Simulation summary

NiPtBa₂(112̄0) surface in #160, 6.5 Å film by HSE -> magnetic moment 0.30 Bohr magnetons per atom
Co₂TaTe₃ in #11 by HSE -> magnetic moment 0.50 Bohr magnetons per atom
GaFe₃, (101̄0)-oriented film, about 13 Å thick, with Ni for the outermost Fe by HSEsol -> magnetic moment 1.89 Bohr magnetons per atom
NdBi2O4I in P4/mmm by SOGGA11 -> magnetic moment 0.37 Bohr magnetons per atom